Calculated properties

ZrNiAs (P6_3/mmc) was studied in HSE06 hybrid DFT, where its lowest zone-center optical phonon frequency (negative if imaginary) equals 90.69 1/cm.
Within GGA-PBEsol, Sn4PbTe5 (I4) is found to have a lowest zone-center optical phonon frequency (negative if imaginary) of 32.25 1/cm.